Simulation summary

SnSi5C6 in Cm, No. 8 was studied in PET-OMat-S (machine-learned potential), where its transverse acoustic velocity vT in polycrystalline form equals 6.217 km/s and its Debye characteristic temperature from elastic data equals 906.9 K. Within GGA-PBEsol, MgCdZn3Se5 in Imm2 is found to have a transverse acoustic velocity vT in polycrystalline form of 2.079 km/s and a Debye characteristic temperature from elastic data of 240.1 K. In5AlAs6 in Pmm2 was studied in PET-OMat-S (machine-learned potential), where its transverse acoustic velocity vT in polycrystalline form equals 2.321 km/s and its Debye characteristic temperature from elastic data equals 251.7 K. Within GGA-PBE, Zn4SSeTe2 in Pmm2, No. 25 is found to have a transverse acoustic velocity vT in polycrystalline form of 2.221 km/s and a Debye characteristic temperature from elastic data of 250.5 K. Rb4ClF3 in Pm-3m, No. 221 was studied in GGA-PBEsol, where its transverse acoustic velocity vT in polycrystalline form equals 1.849 km/s and its Debye characteristic temperature from elastic data equals 206.1 K. magnesium aluminum indium boride (Mg4AlInB12) in Immm, No. 71 was studied in PET-OMAD-S (machine-learned potential), where its transverse acoustic velocity vT in polycrystalline form equals 4.817 km/s and its Debye characteristic temperature from elastic data equals 753.3 K. Within GFN1-xTB (tight binding), indium aluminum gallium phosphide (In2AlGaP4) in Cm, No. 8 is found to have a transverse acoustic velocity vT in polycrystalline form of 2.861 km/s and a Debye characteristic temperature from elastic data of 330.9 K. Within PET-MAD-S 1.6 (machine-learned potential), Mg3ZnSn2Si2N8 in C2 is found to have a transverse acoustic velocity vT in polycrystalline form of 4.320 km/s and a Debye characteristic temperature from elastic data of 623.1 K. CsRb3As4O8 in Pm, No. 6 was studied in MACE-MPA-0+D3(BJ) (machine-learned potential), where its transverse acoustic velocity vT in polycrystalline form equals 1.518 km/s and its Debye characteristic temperature from elastic data equals 185.0 K. Within PET-OMat-S (machine-learned potential), lithium indium cobalt oxide (Li3InCo2O6) in C2/m, No. 12 is found to have a transverse acoustic velocity vT in polycrystalline form of 3.209 km/s and a Debye characteristic temperature from elastic data of 508.6 K. In4SbAs3 in P-43m was studied in PET-OMat-S (machine-learned potential), where its transverse acoustic velocity vT in polycrystalline form equals 2.070 km/s and its Debye characteristic temperature from elastic data equals 217.9 K. zinc cadmium rhodium oxide (ZnCdRh4O8) in F-43m, No. 216 was studied in GGA-PBEsol, where its transverse acoustic velocity vT in polycrystalline form equals 2.529 km/s and its Debye characteristic temperature from elastic data equals 376.6 K.